At the WC level, In substituting for Sn in ZnSnPSb (space group I212121) (1 in 8) (remark: doubtful: it includes the strain energy of another functional's geometry) shows a substitution energy E_sub of -0.10 eV.